Computed values

Q: What does DD-PBE0 give for a peroxo defect of charge +2 arising from hole self-trapping in noncrystalline In-Ga oxide (In:Ga molar ratio 3:1) (on atoms within a few Å of an O site at the top of the valence band, originally bonded to In at 2.01 Å, In at 2.09 Å, In at 2.11 Å) (remark: a learned potential made the glass; not checked against measurements, and a related check on crystals missed; one site in one model)?
A: The (2+/0) charge transition level below the CBM is 1.47 eV and the (2+/0) charge transition level above the VBM is 1.54 eV.

Q: What does HISS give for fluorine substituting for oxygen in amorphous InGaZnO4 with a low density of 5.24 g/cm³ (at an O site originally bonded to Ga at 1.91 Å, Zn at 1.95 Å, In at 2.17 Å) (remark: a learned potential made the glass; not checked against measurements; one site in one model)?
A: The (1+/1-) charge transition level below the CBM is 0.19 eV.

Q: What does HISS give for substitutional F at the O site in a-InGaZnO with In:Ga:Zn = 3:2:1 (at an O site originally bonded to Ga at 1.85 Å, Ga at 1.88 Å, In at 2.20 Å) (remark: a learned potential made the glass; not checked against measurements; one site in one model)?
A: The (1+/1-) charge transition level below the CBM is -0.84 eV.

Task: estimate the rev-vdW-DF2 result for substitutional point defect P_B in an unsupported h-BN monolayer (remark: the conduction band edge is a weakly bound state; such values missed their lab check).
Answer: (1+/0) charge transition level below the CBM 4.62 eV